[GGA-PBEsol] hydroxylated (101) face of α-cristobalite SiO2 with 4.9 OH nm⁻² present as single silanols, band of the symmetric C-H stretch of CH3 bonded to O (2 modes per cell) at the reacting site after the step O-Hf(OMe)3* + H2S → O-Hf(OMe)2(SH)* + MeOH (earlier: Hf(OMe)4 monomer binds at O-H and loses OMe as MeOH), 1.6 nm² cell (remark: not checked against measurements; the product may have lower forms): per-cell infrared absorption intensity for light polarized normal to the surface = 41 km/mol